First-principles data

rev-vdW-DF2 run on W₄PBr [P4mm] finished: formation energy from the elements = 0.10 eV per atom
DFT-LDA run on Sb₂Se₂Te [R-3m], (0001) biaxial strain, ε = +1% finished: E_strain = 1.530 meV per atom, average in-plane stress (σ_xx + σ_yy)/2 (tensile > 0) = 0.878 GPa